Computed values

Li2ZnSnSe4 [I-4], +2% biaxial strain in the (001) plane, other dimensions held by PBE -> theoretical bandgap 1.4 eV; vs observed: unstrained Li2ZnSnSe4 (monoclinic, Pc): band gap = 1.87 eV
Fe6PtPd5 [P4/mmm] by PBE -> theoretical bandgap 0.0 eV
Ca3PH3 [Pm-3m, #221] by HSE06@PBE -> theoretical bandgap 3.4 eV
CaIn2P2 [P6_3/mmc, #194] by HSE06@PBE -> theoretical bandgap 1.2 eV
zinc-blende SiGe [F-43m] by optB88-vdW -> theoretical bandgap 0.7 eV; vs observed: Si0.5Ge0.5 (alloy, amorphous): optical gap = 1.43 eV (film, hydrogenated a-Si,Ge:H, about 50 at.% Ge, magnetron sputtered, Tauc plot)
double perovskite Cs2AgInF6 by HSE06 -> theoretical bandgap 3.9 eV
TiCoCu2 [P4mm, #99], at a pressure of 3 GPa by PBE -> theoretical bandgap 0.0 eV
BaAuTeF [P4/nmm, #129] by PW91 -> theoretical bandgap 0.7 eV
Au2BiInO4 [P-3m1, #164] by PBEsol -> theoretical bandgap 0.2 eV
VTi3Si8 [Pmm2, #25] by PBEsol -> theoretical bandgap 0.0 eV
H [P63/mmc] by PBE0 -> theoretical bandgap 10.9 eV; vs observed: H2 (solid, P63/mmc): optical gap = 10.9 eV (electronic excitation threshold at zero pressure)
B2 ScPt [Pm-3m] by r2SCAN+rVV10 -> theoretical bandgap 0.0 eV; vs observed: band gap = 0 eV (CsCl type, a metal, no gap)
GaBP2 [P3m1], -1% biaxial strain in the (0001) plane by HSE06@PBE -> theoretical bandgap 0.9 eV
ordered Cd0.5Hg0.5Br2 [P-4m2, #115], ε_biax = -0.75% in the (001) plane by GW (G₀W₀@PBE) -> theoretical bandgap 3.2 eV
ZrSnS3Se [P3m1, #156] by HSE06@PBE -> theoretical bandgap 1.2 eV
ordered TiNCl0.5Br0.5 [Pmm2, #25] by PBEsol0 -> theoretical bandgap 2.3 eV